DFT results

| compound | symmetry | theory | remark | formation energy per atom [eV/atom] |
|---|---|---|---|---|
| LaFeCN | P4/nmm | PET-OMat-S (machine-learned potential) | - | -0.6 |
| AgAuCdSiSe4 | I-4 | WC | - | -0.2 |
| InFeGaF6 | C2 | AM05 | doubtful: it includes the strain energy of another functional's geometry | -2.1 |
| Bi4S3Te3 | R3m | DFT (LDA) | doubtful: it includes the strain energy of another functional's geometry | -0.3 |
| UAsTe | I4/mmm | DFT-PBEsol | - | -0.6 |
| Zr3SSe2Te3 | P3m1 | hybrid DFT (HSE06) | doubtful: it includes the strain energy of another functional's geometry | -1.3 |
| ReWMo2Se8 | Imm2 | r2SCAN+D3(BJ) | - | -0.6 |
| Hf2SnS6 | P-3m1 | r2SCAN+rVV10 | - | -1.5 |